DFT results

B$_{4}$Ta$_{3}$ (space group Immm, no. 71) by r2SCAN + spin-orbit coupling (remark: not checked against measurements) → ballistic conductance per area (across the (111) plane) 0.682 ×10¹⁵ S/m², ballistic conductance per area (mean over all planes) 0.667 ×10¹⁵ S/m²